formula & case & theory & remark & Ru 3d5/2 BE shift from the substrate signal [eV] \\
\hline
adsorbate-free Ru (0001) facet & surface Ru atom (bonded to 9 Ru, and to 2 C and Ru of the adsorbate; 0.1 Å above the adsorbate-free surface's top heavy atom) beside intact adsorbed (benzene)(1,3-cyclohexadiene)ruthenium, adsorbed at an areal density of 0.99/nm² & PBEsol ΔSCF on r²SCAN+rVV10 geometries & its lab check passed, but had no case like this; partly dissociated, with a bond stretched by over 18% & -0.29 \\